ordered Mg$_{0.75}$Zn$_{0.25}$O in C2/m, (010) surface plane, 6.0 Å film | DFT-PBEsol | mean nearest-neighbor separation: 1.993 Å | separation of the film's two opposite outermost atomic planes: 4.525 Å | shortest interatomic distance: 1.978 Å
GaIn$_2$As$_3$ in Imm2, (100) surface plane, 6.3 Å film | DFT-PBEsol | mean nearest-neighbor separation: 2.523 Å | separation of the film's two opposite outermost atomic planes: 4.763 Å | shortest interatomic distance: 2.438 Å
Mg3Cd, (111) film, about 8 Å thick, with Bi for the outermost Cd | DFT (LDA) | mean nearest-neighbor separation: 3.052 Å | z$_{max}$ − z$_{min}$ of the atomic positions: 5.672 Å | nearest-neighbour separation between a substitutional atom and the host film: 3.085 Å
Ga$_2$InPSb$_2$ in P3m1, (11$\bar{2}$0) surface plane, 6.5 Å film | DFT-PBE | mean nearest-neighbor separation: 2.567 Å | separation of the film's two opposite outermost atomic planes: 5.314 Å | shortest interatomic distance: 2.354 Å